According to HSE06 hybrid DFT, a N-on-Al antisite defect (N$_{Al}$) in AlN (charge +1, spin 1/2, about Cs symmetry, nucleus: N with 3 Al at 1.81 to 1.82 Å, 2.53 Å from the atom with the most spin) has a ¹⁴N HFC principal value A$_{ii}$ (lowest in magnitude) of 8.51 MHz, a ¹⁴N A-tensor eigenvalue of intermediate magnitude of 8.53 MHz, an A(¹⁴N) principal value (largest in magnitude) of 23.0 MHz and a core-polarization contribution to the ¹⁴N isotropic hyperfine coupling constant of -4.44 MHz.
At the r2SCAN-D4//ωB97X-D3(BJ) level, the dissociative (e,2e) ionization of gas-phase CrO$_2$(NH$_2$)$_2$ to NH$_2$⁺ and neutral CrO$_2$(NH$_2$) (remark: not checked against measurements; the double hybrid and the other functionals disagree; a structure keeps a stray imaginary mode) shows a thermochemical threshold at 0 K of 13.99 eV.
At the transition-state theory on PBEsol with r2SCAN+rVV10's prefactor level, a single W adatom on Si(111), with one Cl on each top Si atom (remark: the same calculation in r2SCAN+rVV10 missed its lab check on barriers; a lower route may have been missed) shows a hopping rate per path in the easiest direction at 25 °C of 3.5e-21 s⁻¹, a hopping rate per path in the easiest direction at 100 °C of 1.6e-14 s⁻¹, a hopping rate per path in the easiest direction at 250 °C of 6.4e-07 s⁻¹ and a hopping rate per path in the easiest direction at 400 °C of 0.010 s⁻¹.
According to ωB97M-V/SMD//B3LYP-D4, the second transition state for cleavage of the Si–O bond in the SiO$_2$ cluster model Si(OH)$_2$F-OSi(OH)$_3$ by OH⁻ in water (4 further explicit waters, etchant at 1 mol/L, associative path; at this point: Si-O breaks) has a Wiberg bond index of the Si–O bond to the leaving group of 0.23, an IAO atomic charge at the Si centre of 1.94 e and an IAO atomic charge on the departing O atom of -1.04 e.
At the r2SCAN+rVV10 level, substitutional B on the Mo site (B$_{Mo}$) in 2H-MoS$_2$ (P6$_3$/mmc) shows a QTAIM charge of the B atom with the defect in the 0 charge state of 1.59 e and a QTAIM charge of the B atom with the defect in the -2 charge state of 1.59 e.
According to r2SCAN meta-GGA, the O self-interstitial neighboring substitutional Sn on the Hf site (O$_{i}$–Sn$_{Hf}$) in monoclinic HfO$_2$ (P2$_1$/c) (charge 0, on the O site with 3 Hf at 2.04 to 2.14 Å) (remark: such values missed their lab check, which had only other elements; the frozen core may make Hf's shifts 10 to 20% too large) has a defect-induced change in the 4f binding energy of one hafnium atom 2.5 Å from the center of the defect (initial-state model, relative to the perfect crystal) of 0.25 eV, a defect-induced change in the 4f binding energy of one hafnium atom 2.6 Å from the center of the defect (initial-state model, relative to the perfect crystal) of 0.15 eV and a defect-induced change in the 4f binding energy of one hafnium atom 4.1 Å from the center of the defect (initial-state model, relative to the perfect crystal) of 0.06 eV.
According to HSE06-D3(BJ)//r2SCAN+rVV10, the reaction O-H* + MoOCl4 → O-MoOCl3* + HCl at a full inhibitor layer of acetylacetone (enol) (bound by Hacac + OH* → C5H7O2* + H2O; 3.6 per nm²), less one molecule per cell, on amorphous Al$_2$O$_3$ surface with an OH density of 7.2 nm⁻² (1.11 nm² cell) (remark: not checked against measurements; one patch of a glass that a learned potential made; the slab has a lower form) has a reaction energy from the separated reactants to the adsorbed products of -1.10 eV and a ΔE$_r$ for non-interacting reactants going to non-interacting products of -0.83 eV.
According to r2SCAN meta-GGA, interstitial Ru diffusion in GaN (path: the lowest for long-range travel within one plane, charge +2) (remark: a change of spin could lower the barrier; not checked against measurements) has a lowest principal value of the elastic dipole difference, saddle point minus orientation-averaged ground state (positive = expansive) of 2.5 eV, a second-largest eigenvalue of the migration dipole tensor P$_{sad}$ − ⟨P$_{gs}$⟩, ground state averaged over its orientations, positive sign for dilation of 9.3 eV and a maximum eigenvalue of the elastic dipole difference P$_{saddle}$ − ⟨P$_{gs}$⟩, with ⟨ ⟩ the average over orientations (positive = expansive) of 18.0 eV.